Computed values

crystal, symmetry, system, method, remark, result
Zn5HgS4Te2, #146, "[11-20], [0001] shear strain component = +3%", r2SCAN, -, strain energy 1.458 meV per atom; τ_shear 0.663 GPa
Rb4SeTe, #166, "-3.6% (11-20) biaxial strain, out-of-plane dimension fixed", vdW-DF3-opt1, -, strain energy 13.60 meV per atom; ⟨σ∥⟩ (tension positive) -1.428 GPa
trirutile-type Bi2MgO6, -, -0.5% (001) biaxial strain, AM05, -, strain energy 0.522 meV per atom; ⟨σ∥⟩ (tension positive) -1.036 GPa
stannite-type HgCu2GeS4, -, "[001], [110] shear strain component = +3.38%", AM05, -, strain energy 2.673 meV per atom; τ_shear 1.251 GPa
MnTe, Cmc21, +1.2% biaxial strain in the (100) plane, SevenNet-0+D3(BJ) (machine-learned potential), doubtful, strain energy 1.441 meV per atom; ⟨σ∥⟩ (tension positive) 0.628 GPa
Bi4O7, #2, "+2% (001) biaxial strain, out-of-plane dimension fixed", PBEsol, -, strain energy 6.795 meV per atom; ⟨σ∥⟩ (tension positive) 3.207 GPa
wurtzite ZnO, P63mc, +4.5% shear strain between [0001] and [1-100], PET-OMat-S (machine-learned potential), -, strain energy 3.213 meV per atom; τ_shear 1.777 GPa
Zn3MgS2Se2, #160, +0.5% uniaxial deformation along [0001], r²SCAN+D3(BJ), -, "strain energy 0.181 meV per atom; σ (uniaxial, tension positive) 0.538 GPa"